* C3 Mo1 Ta2 W1 [R3m, No. 160]: r²SCAN formation energy -0.3 eV per atom
* Cd1 Mg4 Se6 Zn1 [P1, No. 1]: optPBE-vdW formation energy -1.1 eV per atom
* CoPtH6 [R-3]: rSCAN (remark: doubtful: it includes the strain energy of another functional's geometry) formation energy 0.1 eV per atom
* Ga1 Rb1 Te2 [I4/mcm, No. 140]: r²SCAN formation energy -0.9 eV per atom